DFT results

CuNi3Sn3 in Cm; HSE06; theoretical energy band gap: 0.00 eV